Simulation summary

Au2AgAl (No. 65) | DFT-r2SCAN | mean atomic volume 16.8 Å³ per atom
NiAs-type TiAs, under 8 GPa pressure | DFT (LDA) | mean atomic volume 15.8 Å³ per atom
CsNaBr2 (No. 166), under 3 GPa pressure | SG4 | mean atomic volume 30.8 Å³ per atom
Ca2SrHf2O7 (No. 139) | DFT-PBEsol | mean atomic volume 13.9 Å³ per atom
BaTaO3 (Pm-3m) | PET-OMAD-S (machine-learned potential) | mean atomic volume 13.5 Å³ per atom
YRu2P2 (No. 69) | r²SCAN-L | mean atomic volume 15.7 Å³ per atom
K2NaZnF6 (Fm-3m) | DFT-PBEsol | mean atomic volume 14.3 Å³ per atom
SnSi6C (No. 111), +2.4% equibiaxial strain in (001) | DFT-HSE06 | mean atomic volume 19.0 Å³ per atom
AgRhCo4Al6 (I4/mmm) | DFT-HSE06 | mean atomic volume 12.3 Å³ per atom
RbMg4Bi3 (No. 123) | PET-OMat-S (machine-learned potential) | mean atomic volume 33.8 Å³ per atom
FeRh4Ge3 (No. 123) | PET-OMat-S (machine-learned potential) | mean atomic volume 14.2 Å³ per atom
WRh2Al (No. 139) | DFT-r2SCAN | mean atomic volume 14.2 Å³ per atom